Computed values

Pd3Au3Cu2 [Immm] was studied in PBEsol, where its V/N equals 15 Å³ per atom.
A neutral missing Ni atom (site 2 of 4) in HfNi9Si2 [P4/mmm] (simulation box of 48 atoms) was studied in MS-B86bl, where its average DOS within approximately ±0.4 eV of the Fermi level equals 0.545 states/eV per atom.
CrTi2ZrN4 [R3m] was studied in SevenNet-0 (machine-learned potential), where its C44 equals 90.15 GPa, its Poisson's ratio (Hill) equals 0.355, its isotropic aggregate VP equals 7.690 km/s, its polycrystalline transverse sound velocity equals 3.641 km/s and its elastic Debye temperature θD equals 562.7 K.
BaHfAs2 [P6_3/mmc] was studied in PET-OMat-S (machine-learned potential), where its V/N equals 27 Å³ per atom.
A neutral Co vacancy (next to 8 Co and 4 Cu) in Co5Cu3 [Fmm2] (32-atom cell, Co-rich) was studied in r²SCAN, where its defect formation energy equals 1.6 eV.
Within BEEF-vdW, Rh8Ni6SnGe [Cmmm] is found to have an average DOS within approximately ±0.4 eV of the Fermi level of 1.372 states/eV per atom, a spin polarization P close to the Fermi level of -6.90 % and a largest on-site spin moment of 0.535 μ_B.
Within PBEsol+DMFT, IrCo5 [P-62m] is found to have a long-time d-shell moment in the paramagnet (maximum over sites) of 0.647 μ_B, a maximum equal-time d-shell moment of 1.600 μ_B and a QP mass enhancement of 1.863.
Within HSE06, the SnGe4(100) surface [I4_1/a] (9.2 Å slab, dangling bonds saturated with H) (remark: doubtful: it includes the strain energy of another functional's geometry) is found to have an E_surf with the bulk solid and H2 molecules as reference states of 0.393 J/m^2.